Computed values

Compound; Space group; Functional; Remark; Mixing enthalpy with respect to F-43m LaYZnAl and F-43m LaYZnGa [meV atom⁻¹]
La3Y3Zn3AlGa2; Imm2; AM05; doubtful: it includes the strain energy of another functional's geometry; -0.104